Simulation summary

With PET-OMat-S (machine-learned potential), we obtain for In2Ni2Na (C2/m, #12) (in the unit cell of SrNi2In2) a B_0 of 33 GPa.
Calculations on Sn3ZrS5Te3 (P3m1, #156) (P = 1.5 GPa) with HSE06+D3(BJ) yield a computed energy band gap of 0.00 eV.
Calculations on Cu2MgI4 (I-42m, #121) with DFT-PBEsol yield a B_0 of 21 GPa.
Calculations on SnCoSm (P4/nmm, #129) with PET-OMat-S (machine-learned potential) yield a cell volume per atom of 22.6 Å3/atom.
Calculations on AuSi2 (Pbca, #61) with DFT-HSE06 (remark: doubtful: it includes the strain energy of another functional's geometry) yield an E_form of 0.14 eV atom⁻¹.
With DFT-r2SCAN, we obtain for RhScBaO6 (P-31c, #163) (-3% biaxial strain in (0001), no Poisson relaxation) a mean distance to the closest neighbouring atom of 1.986 angstrom, a shortest bond length from Rh to its first coordination sphere of 1.888 angstrom and a maximum first-shell Rh–neighbour separation r_max of 1.888 angstrom.
Calculations on TiV2Mn (Fm-3m) (on the lattice of TiV2Mo) with r2SCAN+SOC (remark: doubtful: the run may have ended in a false, metastable or unconverged electronic or spin state) yield a magnetic moment of 0.28 Bohr magnetons per atom.
With DFT-PBEsol, we obtain for Ba3GeO5 (P-43m, #215) (remark: without LO-TO splitting) a highest phonon wavenumber at q = 0 (without LO–TO splitting) of 718 cm⁻¹.